DFT results

Calculations on the (10-10) surface of breithauptite (NiSb) (P63/mmc) (6.9 Å film) with DFT-PBE yield a nearest-neighbor distance averaged over all atoms of 2.540 angstrom, a geometric slab thickness excluding atomic radii of 5.536 angstrom and a min. internuclear distance of 2.497 angstrom. With DFT-PBE, we obtain for the (0001) surface plane of WPb2 intermetallic (P6222) (5.1 Å film) a nearest-neighbor distance averaged over all atoms of 2.759 angstrom, a geometric slab thickness excluding atomic radii of 3.415 angstrom and a min. internuclear distance of 2.759 angstrom. With DFT-PBE, we obtain for the (11-20) surface plane of NbP (niobium phosphide) (P-6m2) (6.7 Å film) a nearest-neighbor distance averaged over all atoms of 2.482 angstrom, a geometric slab thickness excluding atomic radii of 5.003 angstrom and a min. internuclear distance of 2.453 angstrom. With DFT (LDA), we obtain for the (110) surface of chalcopyrite CuGaSe2 (I-42d) (3.9 Å film) a nearest-neighbor distance averaged over all atoms of 2.324 angstrom, a geometric slab thickness excluding atomic radii of 2.761 angstrom and a min. internuclear distance of 2.294 angstrom. With DFT-PBEsol, we obtain for the (11-20) surface plane of Cd2 S1 Se1 (P3m1) (4.2 Å film) a nearest-neighbor distance averaged over all atoms of 2.474 angstrom, a geometric slab thickness excluding atomic radii of 2.710 angstrom and a min. internuclear distance of 2.441 angstrom. With DFT (r2SCAN), we obtain for the (11-20) surface plane of HfZr2S6 (hafnium zirconium sulfide) (P-3m1) (9.4 Å film) a nearest-neighbor distance averaged over all atoms of 2.486 angstrom, a geometric slab thickness excluding atomic radii of 8.668 angstrom and a min. internuclear distance of 2.467 angstrom. Calculations on the (110) surface plane of Fe3PtPd2 intermetallic (P4/mmm) (3.8 Å film) with DFT-PBE yield a nearest-neighbor distance averaged over all atoms of 2.550 angstrom, a geometric slab thickness excluding atomic radii of 1.940 angstrom and a min. internuclear distance of 2.482 angstrom. With DFT-PBEsol, we obtain for the (110) surface plane of CaF2-type NiSi2 (15.2 Å film) a nearest-neighbor distance averaged over all atoms of 2.298 angstrom, a geometric slab thickness excluding atomic radii of 13.35 angstrom and a min. internuclear distance of 2.252 angstrom. Calculations on the (100) surface plane of WTiO4 (tungsten titanium oxide) (I-4m2) (3.9 Å film) with DFT (LDA) yield a nearest-neighbor distance averaged over all atoms of 1.848 angstrom, a geometric slab thickness excluding atomic radii of 2.910 angstrom and a min. internuclear distance of 1.776 angstrom. With DFT-PBE, we obtain for the (001) surface of CoSbS (P213) (5.8 Å film) a nearest-neighbor distance averaged over all atoms of 2.284 angstrom, a geometric slab thickness excluding atomic radii of 4.024 angstrom and a min. internuclear distance of 2.167 angstrom. Calculations on the (11-20) surface plane of TaNbN (tantalum niobium nitride) (P3m1) (6.2 Å film) with DFT-PBEsol yield a nearest-neighbor distance averaged over all atoms of 2.075 angstrom, a geometric slab thickness excluding atomic radii of 4.608 angstrom and a min. internuclear distance of 2.016 angstrom. Calculations on the (001) surface plane of O3 Pb1 S1 (Pnma) (10.2 Å film) with DFT-PBEsol yield a nearest-neighbor distance averaged over all atoms of 1.737 angstrom, a geometric slab thickness excluding atomic radii of 9.609 angstrom and a min. internuclear distance of 1.508 angstrom. With DFT-PBE, we obtain for a (001)-oriented film of WMo intermetallic (about 9 Å thick ({110} on the underlying cubic axes), with Ru for the outermost Mo) a nearest-neighbor distance averaged over all atoms of 2.631 angstrom, a geometric thickness (center to center of the outermost atoms) of 6.589 angstrom and a distance from a substituted site to the nearest host atom in the film of 2.606 angstrom. Calculations on the (010) surface of CoFe (Cmmm) (8.0 Å film) with DFT-PBEsol yield a nearest-neighbor distance averaged over all atoms of 2.386 angstrom, a geometric slab thickness excluding atomic radii of 6.120 angstrom and a min. internuclear distance of 2.350 angstrom. With DFT-PBEsol, we obtain for the (110) surface of MoFePt2 (P4/mmm) (7.7 Å film) a nearest-neighbor distance averaged over all atoms of 2.589 angstrom, a geometric slab thickness excluding atomic radii of 5.638 angstrom and a min. internuclear distance of 2.543 angstrom. Calculations on the (001) surface plane of B1 PbSe (6.1 Å film) with DFT-PBEsol yield a nearest-neighbor distance averaged over all atoms of 2.794 angstrom, a geometric slab thickness excluding atomic radii of 2.845 angstrom and a min. internuclear distance of 2.794 angstrom. Calculations on a 2D slab of As2 Br2 Hf1 Ti1 (Pm) (2 layers) with PBE+D3(BJ) yield a nearest-neighbor distance averaged over all atoms of 2.592 angstrom, a geometric thickness (center to center of the outermost atoms) of 9.450 angstrom and a mean interlayer d-spacing of 6.185 angstrom. With DFT-PBE, we obtain for the (110) surface plane of C1 N1 Ti2 (P4/mmm) (8.6 Å film) a nearest-neighbor distance averaged over all atoms of 2.079 angstrom, a geometric slab thickness excluding atomic radii of 6.573 angstrom and a min. internuclear distance of 1.993 angstrom. Calculations on the (001) surface plane of orthorhombic BaCl2 (14.0 Å film) with DFT (r2SCAN) yield a nearest-neighbor distance averaged over all atoms of 3.077 angstrom, a geometric slab thickness excluding atomic radii of 12.67 angstrom and a min. internuclear distance of 3.036 angstrom. With DFT-PBEsol, we obtain for the (311) surface plane of Na2Te (sodium telluride) (Fm-3m) (8.7 Å film) a nearest-neighbor distance averaged over all atoms of 2.934 angstrom, a geometric slab thickness excluding atomic radii of 7.292 angstrom and a min. internuclear distance of 2.834 angstrom. Calculations on the (10-10) surface plane of Co2Cu intermetallic (P-3m1) (6.4 Å film) with DFT-PBEsol yield a nearest-neighbor distance averaged over all atoms of 2.374 angstrom, a geometric slab thickness excluding atomic radii of 5.359 angstrom and a min. internuclear distance of 2.314 angstrom. With PBE+D3(BJ), we obtain for a 2D slab of Cl1 P1 Pb1 Ta1 (P3m1) (3 layers) a nearest-neighbor distance averaged over all atoms of 2.541 angstrom, a geometric thickness (center to center of the outermost atoms) of 24.97 angstrom and a mean interlayer d-spacing of 9.516 angstrom. Calculations on a (001)-oriented film of MgZnO2 (magnesium zinc oxide) (about 9 Å thick ({100} on the underlying cubic axes), with Sn for the outermost Zn) with DFT-PBE yield a nearest-neighbor distance averaged over all atoms of 2.115 angstrom, a geometric thickness (center to center of the outermost atoms) of 8.594 angstrom and a distance from a substituted site to the nearest host atom in the film of 2.318 angstrom. Calculations on the (001) surface plane of MnFe6 intermetallic (C2/m) (21.6 Å film) with DFT-PBEsol (remark: doubtful) yield a nearest-neighbor distance averaged over all atoms of 2.381 angstrom, a geometric slab thickness excluding atomic radii of 20.39 angstrom and a min. internuclear distance of 2.309 angstrom. With DFT (LDA), we obtain for the (11-20) surface plane of ferroelectric LiNbO3 (R3c) (10.1 Å film) a nearest-neighbor distance averaged over all atoms of 1.868 angstrom, a geometric slab thickness excluding atomic radii of 9.458 angstrom and a min. internuclear distance of 1.761 angstrom. Calculations on the (110) surface plane of rutile SnO2 (P42/mnm) (13.5 Å film) with DFT-PBEsol yield a nearest-neighbor distance averaged over all atoms of 2.033 angstrom, a geometric slab thickness excluding atomic radii of 12.97 angstrom and a min. internuclear distance of 1.992 angstrom. Calculations on a 2D slab of Janus PtSSe (1 layer) with PBE+D3(BJ) yield a nearest-neighbor distance averaged over all atoms of 2.442 angstrom, a geometric thickness (center to center of the outermost atoms) of 2.573 angstrom and a lattice parameter a of 3.619 angstrom. Calculations on a 2D slab of HfSnSe4 (hafnium tin selenide) (C2/m) (2 layers) with PBE+D3(BJ) yield a nearest-neighbor distance averaged over all atoms of 2.688 angstrom, a geometric thickness (center to center of the outermost atoms) of 9.345 angstrom and a mean interlayer d-spacing of 6.142 angstrom. Calculations on the (010) surface of α-CsSO2F (Pnma) (9.5 Å film) with DFT-PBEsol yield a nearest-neighbor distance averaged over all atoms of 1.856 angstrom, a geometric slab thickness excluding atomic radii of 8.493 angstrom and a min. internuclear distance of 1.468 angstrom. Calculations on a (0001)-oriented film of Mg3Cd intermetallic (about 10 Å thick, with Au for the outermost Cd) with DFT-PBE yield a nearest-neighbor distance averaged over all atoms of 2.971 angstrom, a geometric thickness (center to center of the outermost atoms) of 7.691 angstrom and a distance from a substituted site to the nearest host atom in the film of 2.824 angstrom. With DFT-PBE, we obtain for the (0001) surface plane of Tl (P63/mmc) (13.9 Å film) (remark: doubtful) a nearest-neighbor distance averaged over all atoms of 3.455 angstrom, a geometric slab thickness excluding atomic radii of 11.04 angstrom and a min. internuclear distance of 3.427 angstrom. Calculations on the (11-20) surface plane of NiCu intermetallic (P-6m2) (6.2 Å film) with DFT-PBEsol yield a nearest-neighbor distance averaged over all atoms of 2.384 angstrom, a geometric slab thickness excluding atomic radii of 4.897 angstrom and a min. internuclear distance of 2.327 angstrom.